Simulation summary

compound  case  method  remark  result
SiH2Br2* dissociation to SiHBr2* + H* at the (110) surface of tungsten  -  rev-vdW-DF2  not checked against measurements  energy change of the surface reaction, each species adsorbed on its own -0.31 eV
H-covered Si(001)-2×1 with unrebonded SB steps  reaction H(g) + H* → H2(g) (abstraction by a radical) at a surface Si atom at a step's edge, surface cell area 4.73 nm²  RPBE//r²SCAN+rVV10  not checked against measurements  E_rxn (separated products vs. separated reactants) -1.26 eV
alpha-AlF3 (01-12), 5-fold coordinated site  ligand transfer F* + BCl3 → Cl* + BFCl2, which hands Cl to a top Al atom (originally bonded to 5 F; already with 1 Cl in place of as many F), surface unit cell of 1.92 nm²  RPBE//r²SCAN+rVV10  not checked against measurements; other bonds change too; the ligand ends on another atom  reaction energy from the deepest bound state found to the separated products -0.01 eV
I atom transfer from adsorbed AlClI3 to the Al-terminated NiAl(100) surface, leaving AlClI2*  -  rev-vdW-DF2  this method puts whole depositions too far uphill; an adsorbate has partly split  energy change of the surface reaction, each species adsorbed on its own -0.12 eV
breakdown of adsorbed Al(CH3CH(CH2)CH3)2F into surface-bound Al(CH3CH(CH2)CH3)F and CH3CH(CH2)CH3 fragments on the aluminum-terminated (10-11) face of Ni2Al3  -  rev-vdW-DF2  this method puts whole depositions too far uphill  energy change of the surface reaction, each species adsorbed on its own -0.18 eV
reaction Rh(C2H4)2(Cp)* → Rh(C2H4)2* + (Cp)* on Rh(100)  -  RPBE//rev-vdW-DF2  this method puts whole depositions too far uphill; an adsorbate's ring lies on the surface, and has nearly left its metal  energy change of the surface reaction, each species adsorbed on its own -1.47 eV
surface reaction Si2H6(ads) → 2 SiH3(ads) on the Si-terminated (210) face of HfSi (lattice parameters b < c < a)  -  rev-vdW-DF2  not checked against measurements; an adsorbate has partly split  energy change of the surface reaction, each species adsorbed on its own -0.07 eV
HCHO* → CH2* + O* on Ru(0001) precovered with 9.8 CO/nm²  1.02 nm² surface supercell  RPBE//rev-vdW-DF2  not checked against measurements  energy change of the surface reaction, each species adsorbed on its own -0.47 eV
bare bixbyite In2O3(111)  ligand transfer O* + POCl3 → O-POCl2* + Cl*, which hands Cl to a top In atom (originally bonded to 5 O), 1.78 nm² cell  r²SCAN+rVV10  not checked against measurements; the ligand ends on another atom  energy change from the separated reactants to the product -3.16 eV; energy of reaction at the most stable site found, referenced to the separated reactants -3.48 eV
clean β-Mo2N(001)  etch step NF3(g) → 3 F (each on 1 Mo) + N (on 5 Mo) (NF3 breaking its N-F bond), surface unit cell of 1.44 nm²  r²SCAN+rVV10  not checked against measurements; its electronic state is in doubt; r2SCAN+rVV10's magnetism here may be an artefact; the surface is metastable, as it has a lower form  energy change from the separated reactants to the product -11.66 eV
the reaction MoF2* + H* → MoF* + HF* on Si-terminated Mo5Si3(110)  -  optB88-vdW//rev-vdW-DF2  this method puts whole depositions too far uphill  energy change of the surface reaction, each species adsorbed on its own 1.08 eV
the reaction Ti(CH3)2Cp2* → Ti(CH2)(CH3)Cp2* + H* on N/Ti-terminated TiN(100)  -  RPBE//rev-vdW-DF2  this method puts whole depositions too far uphill  energy change of the surface reaction, each species adsorbed on its own 1.15 eV
otherwise H-covered 4H-SiC(11-20)  reaction CH3* + H* → CH2* + H2(g) (elimination from an adsorbed fragment; the group's H leaves with the other site's H) at two bonded surface atoms (Si-CH3 and C-H), 1.07 nm² cell  RPBE//r²SCAN+rVV10  not checked against measurements  reaction energy to the separated products, at the best site found 2.99 eV
MoOCl3* → MoOCl2* + Cl* on Si-terminated Mo3Si(110) with 17.7 Si/nm² preadsorbed  1.35 nm² surface supercell  optB88-vdW//rev-vdW-DF2  this method puts whole depositions too far uphill; the surface itself rearranges; an adsorbed state may be short-lived; the search may have missed a lower arrangement of the layer  energy change of the surface reaction, each species adsorbed on its own -0.36 eV
bare monoclinic WO3(001)  reaction InMe3 → InMe2* + Me* (dissociative adsorption), surface cell area 1.08 nm²  RPBE//r²SCAN+rVV10  not checked against measurements; charge probably enters the slab's conduction band, so it's sensitive to the k-mesh and method  reaction energy for the lowest-energy site found, from separated reactants to product -0.25 eV
hydroxylated rutile SnO2(110), with 4.7 terminal OH and 4.7 bridging OH per nm²  reaction O-Sn(iPr)(NMe2)2* + H2O → O-Sn(iPr)(NMe2)(OH)* + HNMe2 (co-reactant's ligand exchange; following O-H* + Sn(iPr)(NMe2)3 → O-Sn(iPr)(NMe2)2* + HNMe2; the grafted Sn is bonded to one O of the surface), 1.29 nm² cell  HSE06-D3(BJ)//r²SCAN+rVV10  not checked against measurements; other bonds change too; sensitive to the slab's thickness  E_rxn (separated products vs. separated reactants) -0.20 eV; ΔE_rxn from the separated reactants to the adsorbed products, prior to desorption -0.84 eV; E_des of the gaseous product 0.63 eV
otherwise clean GaAs(110), strained by −3.0% in its plane  reaction H* + H* → H2(g) (recombinative desorption) at two bonded surface atoms (Ga-H and As-H), 1.27 nm² cell  HSE06-D3(BJ)//r²SCAN+rVV10  not checked against measurements  ΔE_rxn (separated products) 0.17 eV; surface reaction energy excluding product desorption 0.07 eV; E_des of the gaseous product 0.11 eV
the reaction cyclo[CH2CH2CH2CHCH]* → cyclo[CH2CH2CHCHCH]* + H* on Hf/N-terminated HfN(100)  -  rev-vdW-DF2  not checked against measurements  energy change of the surface reaction, each species adsorbed on its own -0.17 eV
surface step Pt(COD)* + O* → Pt(cyclo[CH2CH2CHCHCH2CHCHCH])* + OH* on Pt(111)  cod: 1,5-cyclooctadiene  optB88-vdW//rev-vdW-DF2  this method puts whole depositions too far uphill  energy change of the surface reaction, each species adsorbed on its own 0.37 eV
*CH2CH + *O → *C2H2 + *OH on Ir(100)  -  rev-vdW-DF2  not checked against measurements  energy change of the surface reaction, each species adsorbed on its own -0.79 eV
H-terminated Ge(100)-(2×1) (one H per dimer atom)  etch step F2(g) → F (on a further Ge) + F (on the site's own Ge), with none of the surface's bonds parted, though Ge-Ge is stretched to 3.0 Å (the first reaction of F2 near the Ge-Ge back bond of (*Ge)2GeF2; once the site has reacted with 1 HF), 1.28 nm² supercell  rev-vdW-DF2//r²SCAN+rVV10  not checked against measurements  E_rxn (product minus isolated reactants) -4.63 eV
clean c(4×4)β-reconstructed AlAs(001) surface  reaction Si2H6(g) → SiH3* + SiH3* (dissociative adsorption) at the two atoms of one dimer (bare As and bare As), middle dimer of its block, 1.28 nm² cell  HSE06-D3(BJ)//r²SCAN+rVV10  not checked against measurements; other bonds change too  relative energy of the product (non-interacting reactants taken as zero) 0.29 eV
reaction ZrCp2Cl2* + Al(C2H5)3* → Al(C2H5)3Cl* + ZrCp2Cl* on Al-terminated D023-ZrAl3(110)  -  RPBE//rev-vdW-DF2  this method puts whole depositions too far uphill  energy change of the surface reaction, each species adsorbed on its own -0.22 eV
α-cristobalite SiO2(101) with 4.9 single silanols per nm²  reaction O-Sb(OEt)2* + O → O-Sb(OEt)(OCHMe)* + OH (hydrogen abstraction by a radical; following O-H* + Sb(OEt)3 → O-Sb(OEt)2* + EtOH; the grafted Sb is bonded to one O of the surface), 1.63 nm² cell  ωB97M-V//r²SCAN+rVV10  not checked against measurements  E_rxn (separated products vs. separated reactants) -0.25 eV